Compound & Case & Method & Remark & Core-level Ge 3d5/2 binding energy (from the vacuum level of the adsorbate-free surface, calibrated to one measured line) [eV] & Core-level Ge 3d5/2 binding-energy shift (relative to the substrate's own line) [eV] \\
\hline
bare Ge(100) in the p(2×2) buckled-dimer reconstruction & surface Ge atom (bonded to 3 Ge, and to C of the adsorbate; 0.5 Å below the adsorbate-free surface's top heavy atom) beside intact adsorbed MgCp2, at a coverage of 0.78/nm² & PBEsol ΔSCF on r²SCAN+rVV10 geometries & its lab check passed, but had no case like this; partly dissociated, with a bond stretched by over 18%; a 3p hole stands in for the 3d one & 33.93 & 0.11 \\
Si0.5Ge0.5(100)-(2×1), with one H on each dimer atom & surface Ge atom (bonded to H, Si and Ge, and to S of the adsorbate; 0.1 Å below the adsorbate-free surface's top heavy atom) beside reacted SF4 (split into F3S (on Ge) and F (on Si)), coverage 0.82 per nm² & PBEsol ΔSCF on r²SCAN+rVV10 geometries & its lab check passed, but had no case like this; one random arrangement of the alloy; a 3p hole stands in for the 3d one; other products may be lower & 34.24 & 0.55 \\